Computed values

## rhombohedral Ti₂Si₃C₅ in R3m, rhombohedral, +2.4% biaxial (0001) strain at constant perpendicular cell length
rSCAN results
remark: doubtful
electron effective mass: 0.79 m_0

## tetragonal TiZr₃O₈ in I4̄2m, tetragonal
DFT (PBEsol) results
remark: doubtful
electron effective mass: 2.75 m_0

## rock-salt RbI in Fm3̄m, cubic
DFT (r2SCAN) results
electron effective mass: 0.35 m_0
observed: electron mass = 0.72 m_e (polaron mass, cyclotron resonance)

## orthorhombic ZrHfO₄ in Pmmn, orthorhombic, [100] axis strained by +1.6%, remaining dimensions unchanged
DFT (PBEsol) results
electron effective mass: 0.88 m_0

## rhombohedral Nb₂LiNaO₆ in R3, rhombohedral
GLLB-SC results
electron effective mass: 1.59 m_0

## tetragonal Cd₄CCl₄ in I4/mmm, tetragonal
DFT (r2SCAN) results
electron effective mass: 0.16 m_0

## rhombohedral SnGeCO in R3m, rhombohedral
revPBE results
electron effective mass: 0.25 m_0

## rhombohedral BiNaO₂ in R3̄m, rhombohedral
DFT (PBEsol) results
electron effective mass: 0.44 m_0